Compound & Symmetry & Case & Method & Result \\
\hline
MoHS & P21/m & - & r²SCAN+rVV10 & mean Bader charge (Mo) 1.13 e; mean Bader charge (H) -0.47 e; mean Bader charge (S) -0.67 e \\
Sn6Ag3La2 & Cmcm & 119Sn Mössbauer parameters & r2SCAN & mean isomer shift against CaSnO3 or SnO2 2.07 mm/s \\